1. (0001) face of beta-Si3N4 bearing 6.0 NH2 and 6.0 NH species per square nanometre, Hf atom (in Br3Hf; bonded to 3 Br, and to 4 N of the surface) of the adsorbed product of the step N-H* + HfBr4 → N-HfBr3* + HBr, surface concentration Γ = 0.67 nm⁻²: HSE06 ΔSCF on r2SCAN+rVV10 geometries (remark: its lab check passed, but had no case like this; its calibration, in a metal, may not carry over; the product may have lower forms; less sure, as electrons probably drifted into a level that the hole pulls down; less sure for a transition metal in a compound) EB(Hf 4f7/2) (adsorbate-free surface E_vac = 0, calibrated to one experimental line) 20.26 eV
2. hydroxylated monoclinic HfO2(-111), with 2.3 terminal OH and 2.3 bridging OH per nm², surface Hf atom (bonded to 6 O, and to I of the adsorbate; 1.6 Å below the adsorbate-free surface's top heavy atom; one of 3 alike) beside intact adsorbed HfI4, coverage 0.76 per nm²: PBEsol ΔSCF on r2SCAN+rVV10 geometries (remark: its lab check passed, but had no case like this; its calibration, in a metal, may not carry over; at best metastable, as a reacted form is lower; a bond of the surface opens; less sure for a transition metal in a compound) EB(Hf 4f7/2) (adsorbate-free surface E_vac = 0, calibrated to one experimental line) 21.12 eV
3. α-cristobalite SiO2(101) with 4.9 single silanols per nm², Hf atom (in C6H19GaHfN3O2; bonded to O and 3 N) of the adsorbed product of the step Ga-O-H* + Hf(NMe2)4 → Ga-O-Hf(NMe2)3* + HNMe2 (earlier: GaMe3 binds at O-H and loses Me as CH4, then H2O replaces the grafted group's Me with OH, releasing CH4 (twice)), coverage 0.61 per nm²: HSE06 ΔSCF on r2SCAN+rVV10 geometries (remark: its lab check passed, but had no case like this; its calibration, in a metal, may not carry over; the product may have lower forms; less sure for a transition metal in a compound) EB(Hf 4f7/2) (adsorbate-free surface E_vac = 0, calibrated to one experimental line) 20.81 eV
4. hydroxylated α-Al2O3(0001) surface with 15.3 bridging OH groups per nm², Hf atom (in C3H9HfO3; bonded to 3 O, and to 3 O of the surface) of the adsorbed product of the step O-H* + Hf(OMe)4 → O-Hf(OMe)3* + MeOH, surface concentration Γ = 0.73 nm⁻²: r2SCAN ΔSCF on r2SCAN+rVV10 geometries (remark: its lab check passed, but had no case like this; its calibration, in a metal, may not carry over; the product may have lower forms; less sure for a transition metal in a compound) EB(Hf 4f7/2) (adsorbate-free surface E_vac = 0, calibrated to one experimental line) 19.92 eV
5. clean monoclinic ZrO2(-111) slab, Hf atom (bonded to 4 Cl, and to 2 O of the surface) of intact adsorbed HfCl4, surface concentration Γ = 0.75 nm⁻²: PBEsol ΔSCF on r2SCAN+rVV10 geometries (remark: its lab check passed, but had no case like this; partly dissociated, with a bond stretched by over 18%; its calibration, in a metal, may not carry over; less sure for a transition metal in a compound) EB(Hf 4f7/2) (adsorbate-free surface E_vac = 0, calibrated to one experimental line) 21.70 eV
6. bare Si(100), with buckled dimers (p(2×2)), Hf atom (in Cl2Hf; bonded to 2 Cl, and to 3 Si of the surface) of reacted HfCl4 (split into Cl2Hf (on Si) and 2 × Cl (on Si)), coverage 0.85 per nm²: r2SCAN ΔSCF on r2SCAN+rVV10 geometries (remark: its lab check passed, but had no case like this; its calibration, in a metal, may not carry over; other products may be lower; less sure, as electrons probably drifted into a level that the hole pulls down; less sure for a transition metal in a compound) EB(Hf 4f7/2) (adsorbate-free surface E_vac = 0, calibrated to one experimental line) 21.02 eV
7. Si0.5Ge0.5(100)(2×1) surface with one hydrogen atom bonded to each end of every dimer, Hf atom (bonded to H and 4 Br) of intact adsorbed HfBr4, surface concentration Γ = 0.82 nm⁻²: PBEsol ΔSCF on r2SCAN+rVV10 geometries (remark: its lab check passed, but had no case like this; one random arrangement of the alloy; its calibration, in a metal, may not carry over; less sure, as electrons probably drifted into a level that the hole pulls down; less sure for a transition metal in a compound) EB(Hf 4f7/2) (adsorbate-free surface E_vac = 0, calibrated to one experimental line) 21.70 eV
8. bare Ge(100), with buckled dimers (p(2×2)), Hf atom (in Cl3Hf; bonded to 3 Cl, and to 2 Ge of the surface) of the adsorbed product of the step HfCl4 → HfCl3* + Cl*, coverage 0.78 per nm²: PBEsol ΔSCF on r2SCAN+rVV10 geometries (remark: its lab check passed, but had no case like this; its calibration, in a metal, may not carry over; the product may have lower forms; less sure, as electrons probably drifted into a level that the hole pulls down; less sure for a transition metal in a compound) EB(Hf 4f7/2) (adsorbate-free surface E_vac = 0, calibrated to one experimental line) 21.03 eV
9. pristine (10-10)-oriented slab of wurtzite-phase ZnO, Hf atom (in C9H24HfN3; bonded to 3 N, and to 2 O of the surface) of the adsorbed product of the step Hf(NEtMe)4 → Hf(NEtMe)3* + NEtMe*, surface concentration Γ = 0.75 nm⁻²: PBEsol ΔSCF on r2SCAN+rVV10 geometries (remark: its lab check passed, but had no case like this; its calibration, in a metal, may not carry over; the product may have lower forms; less sure for a transition metal in a compound) EB(Hf 4f7/2) (adsorbate-free surface E_vac = 0, calibrated to one experimental line) 20.85 eV
10. clean Ru(0001), Hf atom (in Cl3Hf; bonded to 3 Cl, and to 3 Ru of the surface) of the adsorbed product of the step HfCl4 → HfCl3* + Cl*, surface concentration Γ = 0.99 nm⁻²: RPBE ΔSCF on r2SCAN+rVV10 geometries (remark: its lab check passed, but had no case like this; its calibration, in a metal, may not carry over; the product may have lower forms; less sure for a transition metal in a compound) Hf 4f7/2 core-level binding energy relative to EF (calibrated against one experimental peak) 15.49 eV
11. Mo(110)-(2×1) with 0.5 ML of O in threefold hollow sites, Hf atom (bonded to 4 F, and to 2 O of the surface) of intact adsorbed HfF4, surface concentration Γ = 0.89 nm⁻²: r2SCAN ΔSCF on r2SCAN+rVV10 geometries (remark: its lab check passed, but had no case like this; its calibration, in a metal, may not carry over; less sure for a transition metal in a compound) Hf 4f7/2 core-level binding energy relative to EF (calibrated against one experimental peak) 17.10 eV